First-principles data

C2 Nb3 Ti1 [Cm, monoclinic] by PBEsol → volume 13.5 Å³/atom
alpha-quartz silicon(IV) oxide, -3% biaxial strain in (0001), no Poisson relaxation by PET-MAD-S 1.6 (machine-learned potential) → lowest optical phonon at the zone centre (negative if imaginary) 137.9 cm⁻¹
SrSnO₃ (strontium tin oxide) [Pm-3m, cubic], keeping the SrTiO₃ lattice by PBEsol (remark: without LO-TO splitting) → highest zone-center phonon 886 cm-1
cubic aluminium antimonide, -4.5% equibiaxial strain in (001) by LDA → electron effective mass 0.30 m_e [experiment: unstrained AlSb (F-43m): electron mass = 0.39 m_e (300 K)]
Au3 Cs1 Se2 [P-3m1, trigonal], -0.75% equibiaxial strain in (10-10) by MACE-MPA-0+D3(BJ) (machine-learned potential) → energy relative to the unstrained cell 0.270 meV/atom, mean in-plane stress, positive in tension -0.188 GPa
ordered Mg₀.₇₅Zn₀.₂₅O [Pm-3m, cubic], uniaxial strain ε = +0.5% along [110] by PET-OMat-S (machine-learned potential) → energy relative to the unstrained cell 0.186 meV/atom, uniaxial stress, positive in tension 1.250 GPa
ordered Ga₀.₅Al₀.₅P [P-4m2, tetragonal] by PBE → static dielectric constant 11.6
Mo3Fe3AlGe [Pm], +0.8% biaxial strain in the (010) plane by PET-OMat-S (machine-learned potential) → volume 14.0 Å³/atom
Ca1 O9 Pb2 Zr3 [P4mm, tetragonal], keeping the CaPb₂Ti₃O₉ lattice by PBEsol → calculated band gap 2.63 eV
Pb2STe [P3m1] by PET-OMat-S (machine-learned potential) → lowest optical phonon at the zone centre (negative if imaginary) 32.15 cm⁻¹
Al1 Ga5 Se6, 2D slab, in-plane εxx = εyy = -0.75% by HSE06@PBE → calculated smallest direct gap 2.988 eV
C1 Si1 Ti1 W1 [R3m, rhombohedral] by r2SCAN → density 8.638 g/cm³, mean distance to the nearest neighbour 2.244 Å, lattice constant a 3.074 Å, lattice constant c 19.16 Å, mean distance from the W site to its 3 nearest neighbours 2.123 Å